Simulation summary

## single interstitial Ru atom in a-La2O3, net charge +2, Fermi energy at midgap, cell average over ground-state sites
r²SCAN+rVV10 on r²SCAN geometries results
remark: not checked against measurements; a learned potential made the glass; the glass settled further in some cells
solution energy (against bulk Ru): 0.86 eV
solution energy (against a free Ru atom): -5.81 eV

## tantalum(IV) carbide [Fm-3m], Ge_C, chemical potentials bounded by the elemental phases or spontaneous vacancy formation, competing compounds not considered
PBEsol on r²SCAN geometries results
remark: not checked against measurements
solution energy (Ta-rich, Ge from bulk Ge): 3.86 eV
solution energy (C-rich, Ge from bulk Ge): 4.29 eV

## Ta4N5 [I4/m], Ag_Ta
optB86b-vdW on r²SCAN geometries results
remark: not checked against measurements
solution energy (against bulk Ag and bulk Ta): 5.39 eV

## single interstitial Zn atom in a-Al2SiO5, net charge +1, Fermi energy at midgap, cell average over ground-state sites
PBEsol on r²SCAN geometries results
remark: not checked against measurements; a learned potential made the glass
solution energy (against bulk Zn): 1.55 eV
solution energy (against a free Zn atom): -0.04 eV

## densified amorphous SiO2, one He atom, at one cell's lowest site, centred 3.02 Å from the nearest atom of the undisturbed glass, closest contact He to O 3.03 Å
rev-vdW-DF2 on r²SCAN+rVV10 geometries results
remark: not checked against measurements; the glass is a bond-switching model
solution energy (from the free gas, negative if bound): -0.07 eV

## Ta2AlC [P63/mmc], Cu_i
optB86b-vdW on r²SCAN geometries results
remark: not checked against measurements
solution energy (against bulk Cu): 0.71 eV

## ruthenium interstitial in hydrogenated SiCN glass, 21 at.% hydrogen, net charge +3, Fermi energy at midgap, cell average over ground-state sites
r²SCAN+rVV10 on r²SCAN geometries results
remark: not checked against measurements; the glass is a bond-switching model; the guest binds to a flaw of the glass in some cells; the glass settled further in some cells
solution energy (against bulk Ru): 5.03 eV
solution energy (against a free Ru atom): -1.64 eV

## hydrogenated amorphous silicon carbon nitride (SiCN:H) with 39 at.% H (model composition Si36N22C28H54), one NO molecule, site of lowest insertion energy in one supercell, nearest atom of the unperturbed glass 2.24 Å from its center, tightest contact N–H 2.24 Å
r²SCAN+rVV10 results
remark: not checked against measurements; the glass is a bond-switching model; the search can miss sites where the gas takes an electron or reacts
solution energy (from the free gas, negative if bound): -0.30 eV
zero-point correction to the solution energy: 0.03 eV

## iridium(IV) oxide [P42/mnm], Ru_O
RPBE on r²SCAN geometries results
remark: not checked against measurements
solution energy (against bulk Ru and O2): 5.85 eV

## Ru2Al3 [I4/mmm], O_i, minimum-energy position, for H2O decomposing to dissolved O and free H2
r²SCAN+rVV10 on rescaled r²SCAN geometries results
remark: not checked against measurements
solution energy (without zero-point energy): 1.22 eV
solution energy (with zero-point energy from r2SCAN): 1.01 eV

## niobium(IV) carbide [Fm-3m], Cu_Nb
RPBE on r²SCAN geometries results
remark: not checked against measurements; the ideal crystal is unstable in this method
solution energy (against bulk Cu and bulk Nb): 4.30 eV

## single interstitial Ir atom in a-Ta50Si20N30, largest interstitial voids as initial sites, relaxed, arithmetic mean over sites
PBEsol on r²SCAN geometries results
remark: not checked against measurements; a learned potential made the glass; the glass settled further at some sites
solution energy (against bulk Ir): -0.47 eV